Ga2S2Te (space group I41md), Na substituting for Ga, 1 in 16; HSE; theoretical maximum gap around the Fermi energy: 1.864 eV; theoretical energy of the lowest unoccupied state relative to the highest occupied state: 1.864 eV